Computed values

Task: estimate the r2SCAN+U result for rhombohedral CuBe₂CoO₄ (R3̄m, no. 166).
Answer: bulk elastic modulus 212 GPa

Q: What does DFT (r2SCAN) give for Li2PtAl (F-43m)?
A: The bulk elastic modulus is 92 GPa.

Q: What does r2SCAN+U give for AgCuCo2O4 (R-3m)?
A: The bulk elastic modulus is 194 GPa.

Q: What does r2SCAN+U give for monoclinic SnW₂O₈ (C2/c, no. 15)?
A: The bulk elastic modulus is 88 GPa.

Task: estimate the r2SCAN+rVV10 result for triclinic ordered Cs₂Te₁.₅S₁.₅ (P1, no. 1).
Answer: bulk elastic modulus 16 GPa

Task: estimate the DFT (r2SCAN) result for hexagonal CrTc₂C₂ (P6₃/mmc, no. 194).
Answer: bulk elastic modulus 356 GPa

Task: estimate the DFT (r2SCAN) result for monoclinic Ca₄Al₅O₁₀(AsO₄) (Cm, no. 8).
Answer: bulk elastic modulus 99 GPa

Task: estimate the DFT (r2SCAN) result for Na3BiSb2Se6 (P-1).
Answer: bulk elastic modulus 21 GPa

Q: What does r2SCAN+U give for monoclinic NaNi₃O₆ (C2/m, no. 12)?
A: The bulk elastic modulus is 72 GPa.

Task: estimate the DFT (r2SCAN) result for monoclinic Zr₉S₂ (P2₁/c, no. 14).
Answer: bulk elastic modulus 112 GPa

Q: What does r2SCAN+rVV10 give for monoclinic CsAlTe₂ (C2/c, no. 15)?
A: The bulk elastic modulus is 22 GPa.

Task: estimate the r2SCAN+U result for orthorhombic Ni₄Nb₂O₉ (Pbcn, no. 60).
Answer: bulk elastic modulus 180 GPa